Formula	System	Theory	Li vacancy migration barrier from a machine-learned potential [eV]	3D percolation barrier for lithium vacancy hopping, computed with a machine-learning force field (MLFF) [eV]
high-temperature clinopyroxene LiCrSi2O6	ion: Li, by: vacancy	the learned potential PET-OMat (on structures that it relaxed and DFT didn't)	1.52	2.06